Formula  System  Theory  Remark  Result
single layer of WS2  one impact of a neutral 5 eV Cl atom, θ = 0°, impact point 0.1 Å from the topmost W, trajectory 1.77 Å and 1.80 Å from two uppermost S atoms, T = 0 K, depth measured downward from the host's top atom, negative above it  r2SCAN molecular dynamics  one trajectory, not a mean  distance from the projectile to its nearest atom (at 1.3 fs) 3.73 Å; distance from the projectile to its nearest atom (at 12.9 fs) 3.18 Å; distance from the projectile to its nearest atom (at 24.7 fs) 2.68 Å; distance from the projectile to its nearest atom (at 41.2 fs) 2.20 Å; distance from the projectile to its nearest atom (at 44.2 fs) 2.15 Å; distance from the projectile to its nearest atom (at 75.7 fs) 2.38 Å
pristine amorphous Al2O3 surface  one impact of a neutral 15 eV Ar atom, perpendicular incidence, impact site 0.1 Å from the centre of the largest hollow among the top atoms, path missing O (1.6 Å below the top) by 0.60 Å and Al (1.7 Å below the top) by 1.78 Å, slab temperature 0 K, depth origin at the host's highest atom, increasing downward  r2SCAN molecular dynamics  one trajectory, not a mean; a learned potential made the glass  distance from the projectile to its nearest atom (at 110.6 fs) 2.54 Å; distance from the projectile to its nearest atom (at 131.6 fs) 2.69 Å; distance from the projectile to its nearest atom (at 149.6 fs) 3.21 Å; distance from the projectile to its nearest atom (at 167.6 fs) 3.60 Å; distance from the projectile to its nearest atom (at 185.6 fs) 3.95 Å
bare W(100)  one impact of a neutral 25 eV He atom, incident along the normal, on a line that passes 0.93 Å from W at the top and 1.44 Å from W 1.5 Å below the top, slab at 0 K, depths below the host's highest atom, negative above it  r2SCAN molecular dynamics  one trajectory, not a mean  distance from the projectile to its nearest atom (at 415.6 fs) 1.67 Å
bare Si(100), with buckled dimers (p(2×2))  one impact of a neutral 25 eV Ne atom, incident along the normal, aimed at a point 0.1 Å from the highest Si atom, on a line that passes 0.10 Å from Si at the top and 1.82 Å from Si 1.4 Å below the top, slab at 0 K, depths below the host's highest atom, negative above it  r2SCAN molecular dynamics  one trajectory, not a mean  distance from the projectile to its nearest atom (at 52.3 fs) 3.42 Å